Q: What does DFT (r2SCAN) give for 3R-AgGaO2?
A: The hole polaron binding energy (Fröhlich model) is 94 meV and the binding energy Eb of the Frohlich electron polaron is 48 meV.